## pristine Mo(110), H2 adsorbed on a full inhibitor layer of acetic acid (bound by AcOH → C2H3O* + O* + ½ H2; 3.9 per nm²), 1.54 nm² cell
RPBE//r2SCAN+rVV10 results
remark: r2SCAN+rVV10 missed its lab check on layers' densities and losses
energy change on adsorption of the intact molecule (negative if bound): 0.04 eV

## methylated amorphous SiO2 (a model of SiOCH), with 2.8 Si-CH3 and 1.4 OH per nm², bis(cyclopentadienyl)ruthenium adsorbed on a full inhibitor layer of butylphosphonic acid (bound by BuPO3H2 + OH* → PC4H10O3* + H2O; 0.7 per nm²), 1.45 nm² cell
optB88-vdW//r2SCAN+rVV10 results
remark: not checked against measurements; one patch of a glass that a learned potential made; the slab may have a lower form
energy change on adsorption of the intact molecule (negative if bound): -0.93 eV

## amorphous Si3N4 with 4.3 NH2 and 4.3 NH per nm², MoO2Cl2 adsorbed on a full inhibitor layer of dichlorodimethylsilane (bound by SiMe2Cl2 + H* → SiC2H6Cl* + HCl; 2.6 per nm²), less one molecule per cell,, 1.16 nm² cell
r2SCAN+rVV10 results
remark: not checked against measurements; one patch of a glass that a learned potential made; the slab has a lower form
energy change on adsorption of the intact molecule (negative if bound): -1.28 eV

## pristine W(110), methoxo(methyl)bis(methylcyclopentadienyl)hafnium adsorbed on a full inhibitor layer of acetic acid (bound by AcOH → C2H3O2* + ½ H2; 7.4 per nm²), 1.48 nm² cell
optB88-vdW//r2SCAN+rVV10 results
remark: not checked against measurements; its electronic state is in doubt
energy change on adsorption of the intact molecule (negative if bound): -0.81 eV